First-principles data

The reaction [C2H3O2]* + Ru(acac)2(CO)2 → [C2H3O2]Ru(acac)2(CO)* + CO (Ru(acac)2(CO)2 = bis(acetylacetonato)dicarbonylruthenium) at a full inhibitor layer of acetic acid (bound by AcOH + OH* → C2H3O2* + H2O; 3.4 per nm²), less one molecule per cell, on a-SiO$_{2}$ with a surface OH coverage of 4.1 per nm² (1.45 nm² cell) was studied in r2SCAN+rVV10 (remark: not checked against measurements; an unconfirmed saddle; one patch of a glass that a learned potential made; the slab has a lower form), where its transition-state energy (relative to the separated reactants) equals 1.61 eV and its activation barrier (from the adsorbed state) equals 2.60 eV.
Within optB88-vdW//r2SCAN+rVV10, the reaction Hf(NMe2)4 → HfC8H24N4(H)* (in which the surface's O-H bond parts, with what it took from the surface in brackets; Hf(NMe2)4 = tetrakis(dimethylamido)hafnium) at a full inhibitor layer of aniline (bound by aniline + OH* → C6H6N* + H2O; 4.2 per nm²), less one molecule per cell, on a-HfO$_{2}$ with a surface OH coverage of 6.7 per nm² (1.19 nm² cell) (remark: not checked against measurements; from a constrained structure, not a true saddle; one patch of a glass that a learned potential made) is found to have a transition-state energy (relative to the separated reactants) of -1.07 eV, an activation barrier (from the adsorbed state) of 0.09 eV and a shift of the transition-state energy by the inhibitor (inhibited less uninhibited surface, each at its best site) of 1.21 eV.